revTPSS predicts that the (001) facet of monoclinic TiGe2O6 (space group C2) (film thickness 17.6 Å) has an electron affinity (EA) of 4.02 eV.
LDA predicts that the (001) facet of theta-Al2O3 (film thickness 11.0 Å) has an electron affinity (EA) of 4.29 eV. When Al2O3 (phase not stated) is measured, the electron affinity is 1.92 eV.